DFT results

trigonal Ti5S2Se6Te2 [P3m1, No. 156] by rVV10 -> density of states within about 0.4 eV of the Fermi energy 0.482 states/eV per atom, isotropic shear modulus μ (Hill approximation) 21.10 GPa, aggregate Young's modulus Y (VRH) 53.05 GPa, C11 101.6 GPa, C12 27.11 GPa, C13 15.43 GPa
tetragonal Ga2AgCuZr8 [P422, No. 89] by optB88-vdW -> density of states within about 0.4 eV of the Fermi energy 1.146 states/eV per atom
Ti10PbSi [C2/m] by BEEF-vdW -> density of states within about 0.4 eV of the Fermi energy 1.303 states/eV per atom
monoclinic Ni5Co2Fe [P2/m, No. 10] by PBEsol+SOC -> density of states within about 0.4 eV of the Fermi energy 1.186 states/eV per atom, maximum local spin moment 2.639 Bohr magnetons, maximum absolute m_orb over all atomic sites 0.077 Bohr magnetons
TiSi2 [P21/m] by DFT (r2SCAN) -> density of states within about 0.4 eV of the Fermi energy 0.264 states/eV per atom, highest Γ-point phonon frequency of the simulation cell 473.9 cm-1
tetragonal Ag4Sc [I4/m, No. 87] by r2SCAN+SOC -> density of states within about 0.4 eV of the Fermi energy 0.332 states/eV per atom
rhombohedral Ga2B5N6P [R3m, No. 160] by rev-vdW-DF2 -> density of states within about 0.4 eV of the Fermi energy 0.039 states/eV per atom
rhombohedral V3TiO6 [R3, No. 146] by DFT (PBEsol) -> density of states within about 0.4 eV of the Fermi energy 0.585 states/eV per atom, degree of spin polarisation around E_F 35.90 %, maximum local spin moment 1.167 Bohr magnetons
monoclinic Nb2CSeTe [Cm, No. 8] by HSE03 -> density of states within about 0.4 eV of the Fermi energy 0.197 states/eV per atom
Ti6Nb4CoPd [I4/mmm] by DFT (PBEsol) -> density of states within about 0.4 eV of the Fermi energy 1.258 states/eV per atom, highest Γ-point phonon frequency of the simulation cell 271.6 cm-1, alloy formation enthalpy from the P4/mmm parent compounds Ti3Nb2Pd and Ti3Nb2Co 17.12 meV/atom
triclinic SnInAu8Pd2 [P-1, No. 2] by DFT (r2SCAN) -> density of states within about 0.4 eV of the Fermi energy 0.302 states/eV per atom, highest Γ-point phonon frequency of the simulation cell 144.5 cm-1, alloy formation enthalpy from the C2/m parent compounds PdAu4In and PdAu4Sn -0.973 meV/atom
monoclinic InZnSr [C2/m, No. 12] by r2SCAN+SOC -> density of states within about 0.4 eV of the Fermi energy 0.469 states/eV per atom
tetragonal ZnBaGe [P4/nmm, No. 129] by hybrid DFT (HSE06) -> density of states within about 0.4 eV of the Fermi energy 0.143 states/eV per atom
orthorhombic Ga2Ta2ScHf [Imma, No. 74] by SCAN -> density of states within about 0.4 eV of the Fermi energy 0.722 states/eV per atom
Y2ScPt6Pd3 [C2/m], +1.5% biaxial strain in the (010) plane, other dimensions held by DFT (PBEsol) -> density of states within about 0.4 eV of the Fermi energy 0.701 states/eV per atom, strain energy 9.474 meV/atom, average in-plane stress (σ_xx + σ_yy)/2 (tensile > 0) 5.926 GPa
Pd4Cu [Fmmm] by DFT (LDA) -> density of states within about 0.4 eV of the Fermi energy 1.454 states/eV per atom
Ca2Fe3CoSi4 [C222] by DFT (r2SCAN) (remark: doubtful) -> density of states within about 0.4 eV of the Fermi energy 0.573 states/eV per atom, degree of spin polarisation around E_F -21.60 %, highest Γ-point phonon frequency of the simulation cell 374.9 cm-1, maximum local spin moment 2.312 Bohr magnetons, alloy formation enthalpy from the I4/mmm parent compounds CaFe2Si2 and CaCo2Si2 27.43 meV/atom
orthorhombic Ir2VTaO8 [Immm, No. 71], +0.5% equibiaxial strain in (001) by AM05 -> density of states within about 0.4 eV of the Fermi energy 0.419 states/eV per atom, degree of spin polarisation around E_F 30.84 %, maximum local spin moment 1.054 Bohr magnetons
tetragonal InZnSc2 [P4/mmm, No. 123] by r2SCAN+D3(BJ)-ATM -> density of states within about 0.4 eV of the Fermi energy 0.613 states/eV per atom
Ca3FeNb2O9 [P-3m1] by AM05+SOC -> density of states within about 0.4 eV of the Fermi energy 0.346 states/eV per atom, maximum local spin moment 1.839 Bohr magnetons, maximum absolute m_orb over all atomic sites 0.078 Bohr magnetons
Ta [Im-3m] by GW (G0W0 from PBEsol) -> density of states within about 0.4 eV of the Fermi energy 1.350 states/eV per atom
tetragonal Ta3ZrGe4Te4 [I4mm, No. 107] by DFT (r2SCAN) -> density of states within about 0.4 eV of the Fermi energy 0.389 states/eV per atom
tetragonal Sn2Pb2In4Rb3K [I4mm, No. 107] by DFT (r2SCAN) (remark: doubtful) -> density of states within about 0.4 eV of the Fermi energy 0.235 states/eV per atom
monoclinic Ga4InAsN3Sb [Cm, No. 8] by hybrid DFT (HSE06) -> density of states within about 0.4 eV of the Fermi energy 0.095 states/eV per atom
tetragonal In4ScLu3 [I4/mmm, No. 139] by DFT (PBEsol) -> density of states within about 0.4 eV of the Fermi energy 0.763 states/eV per atom, isotropic shear modulus μ (Hill approximation) 34.59 GPa, aggregate Young's modulus Y (VRH) 88.74 GPa, highest Γ-point phonon frequency of the simulation cell 195.7 cm-1, alloy formation enthalpy from the P4/mmm parent compounds ScIn and LuIn 5.983 meV/atom, ν (Hill average) 0.283
Pb3Si2Ge [Cm] by vdW-DF2 -> density of states within about 0.4 eV of the Fermi energy 0.146 states/eV per atom
orthorhombic Pt2Ir2Ba4C3N [Fmmm, No. 69] by DFT (PBEsol) -> density of states within about 0.4 eV of the Fermi energy 0.404 states/eV per atom, isotropic shear modulus μ (Hill approximation) 40.65 GPa, aggregate Young's modulus Y (VRH) 107.3 GPa, ν (Hill average) 0.320, longitudinal wave velocity of the polycrystalline aggregate 4.131 km/s, transverse acoustic velocity v_T in polycrystalline form 2.124 km/s
trigonal TiPbS2Se2 [P3m1, No. 156] by DFT (r2SCAN) -> density of states within about 0.4 eV of the Fermi energy 0.232 states/eV per atom
hexagonal AlRuTi6C4 [P-6m2, No. 187] by rev-vdW-DF2 -> density of states within about 0.4 eV of the Fermi energy 0.404 states/eV per atom
tetragonal Zn4Cu6VTa [I4/mmm, No. 139] by SOGGA -> density of states within about 0.4 eV of the Fermi energy 0.487 states/eV per atom
Ta2H [I41/amd] by hybrid DFT (HSE06) -> density of states within about 0.4 eV of the Fermi energy 0.419 states/eV per atom
rhombohedral RuTi4 [R-3m, No. 166] by MS0 -> density of states within about 0.4 eV of the Fermi energy 0.948 states/eV per atom